At the r²SCAN level, PbHfTa2Se8 (space group Cm) (remark: doubtful) shows an orientationally averaged effective hole mass (harmonic average) of 1.233 mₑ.

According to rev-vdW-DF2, Ge1 Sc2 Te4 (space group R3m, no. 160) has a formation energy from the elements of -0.87 eV atom⁻¹.

At the PBE+SOC level, Li3Zn (space group Fm-3m) shows an electronic density of states near the Fermi level (within about 0.2 eV) of 0.458 states/eV per atom and a mean Fermi speed of 7.426 10⁵ m/s.

At the SevenNet-0 (machine-learned potential) level, Lu3 S4 Zr1 (space group Pm-3m, no. 221) (remark: without LO-TO splitting) shows a maximum zone-center phonon frequency (no LO-TO splitting) of 282 1/cm.

At the GGA-PBE level, Ni5 Te8 (space group P-3m1, no. 164) (ε_biax = -0.8% in the (11-20) plane) shows a volume per atom of 21.7 A^3/atom.

At the GGA-PBE level, Au1 O2 Sb1 (space group P3m1, no. 156) (remark: doubtful: it includes the strain energy of another functional's geometry) shows a formation energy from the elements of -0.33 eV atom⁻¹.

According to GGA-PBEsol, TiMoGe (space group P-62m) has a volume per atom of 15.4 A^3/atom.

According to GGA-PBE, a nanosheet of plumbous oxide (in-plane uniaxial ε = -1.2%, ⊥ shortest lattice translation) has an ionization potential (IP) of 4.72 eV.